Crystal & Symmetry & System & Theory & Remark & Result \\
\hline
monoclinic Li$_{5}$CuO$_{4}$ & C2/m & - & G0W0+BSE & - & median energy of optical transitions 7.201 eV \\
cubic BaPtGa & P2$_{1}$3 & - & DFT (PBEsol) & - & lowest zone-centre optic mode frequency (negative when imaginary) 40.52 cm^-1 \\
Si3GeSn2 & P3m1 & neutral Si vacancy (site 6 of 6), 36-atom cell & r2SCAN meta-GGA & doubtful: a label or description may not fit the structure that was computed & electronic density of states near the Fermi level (within about 0.4 eV) 0.208 states/eV per atom \\
trigonal Ba$_{2}$MgF$_{6}$ & P-3m1 & - & SevenNet-0 (machine-learned potential) & - & formation energy -3.72 eV/atom \\
monoclinic PtPdNi$_{3}$ & C2/m & neutral Ni-site vacancy (V$_\text{Ni}$) (next to 7 Ni, 2 Pd and 3 Pt), 30-atom supercell & r2SCAN+rVV10 & - & electronic density of states near the Fermi level (within about 0.4 eV) 1.029 states/eV per atom; spin polarisation near the Fermi level -64.45 %; total spin magnetic moment of the cell 18.03 μ_B; max. atomic spin moment m$_{s}$ 0.965 μ_B \\
orthorhombic ordered Hf$_{1.5}$Ti$_{2.5}$Zn & Amm2 & - & PET-MAD-S 1.6 (machine-learned potential) & - & Hill-averaged shear modulus G$_{H}$ 30.60 GPa; modulus of elasticity (Hill average) 83.09 GPa; ω$_{max}$(Γ) of the simulation cell 226.9 cm^-1; enthalpy of mixing ΔH$_{mix}$ from the I4/mmm end members Ti$_{4}$Zn and Hf$_{4}$Zn 33.24 meV/atom; ν$_{VRH}$ 0.358; polycrystalline longitudinal sound velocity 4.089 km/s \\
tetragonal Ta$_{3}$Ni$_{2}$(110) & I4/mmm & 6.7 Å thick layer & DFT-LDA & - & electronic density of states near the Fermi level (within about 0.2 eV) 1.338 states/eV per atom \\
WRh3 & P63/mmc & Zr substituting for W, 1 in 6 & r2SCAN+SOC & doubtful: it includes the strain energy of another functional's geometry & energy of substitution -1.98 eV \\
orthorhombic nickel diphosphide (NiP$_{2}$) & Pnnm & Cu on the Ni site (Cu$_\text{Ni}$), 1 out of 8 & HSE06 hybrid DFT & - & electronic density of states near the Fermi level (within about 0.4 eV) 0.198 states/eV per atom \\
titanium dibromide (TiBr$_{2}$) & - & vanadium on the Ti site in a sheet, 25% V-doped & r2SCAN meta-GGA & doubtful: the cells may be in different spin or electronic states, so their differences needn't come from the stated change & total spin magnetic moment of the cell 3 μ_B; max. atomic spin moment m$_{s}$ 2.443 μ_B \\
triclinic Ba$_{2}$Mg$_{3}$Si$_{4}$ & P-1 & Sr on the Ba site (Sr$_\text{Ba}$) (14-fold site), 1 out of 8 & MS0 & - & electronic density of states near the Fermi level (within about 0.4 eV) 0.215 states/eV per atom \\
AlIn3O6 & Imm2 & - & r2SCAN+D3(BJ) & doubtful: it includes the strain energy of another functional's geometry & enthalpy of mixing ΔH$_{mix}$ from the P63/mmc end members Al$_{2}$O$_{3}$ and In$_{2}$O$_{3}$ 166.2 meV/atom \\
tetragonal In$_{2}$GaAs$_{2}$Sb(100) & I-4m2 & 8.6 Å thick layer & MACE-MPA-0 (machine-learned potential) & - & surface energy σ 0.42 J m-2 \\
monoclinic Sr$_{9}$Al$_{8}$SnSi$_{18}$ & C2/m & two solute atoms near each other & r2SCAN+SOC & doubtful: it includes the strain energy of another functional's geometry & pair interaction energy (negative = attractive) 0.063 eV \\
monoclinic Sn$_{2}$GeSe$_{6}$ & C2/m & atomically thin sheet, 2-layer-thick film & r2SCAN+D3(BJ) & - & cleaving energy 0.30 J m-2 \\
tetragonal CoNbGe$_{2}$(100) & P4/nmm & 7.4 Å thick layer & HSE06 hybrid DFT & - & electronic density of states near the Fermi level (within about 0.2 eV) 0.368 states/eV per atom \\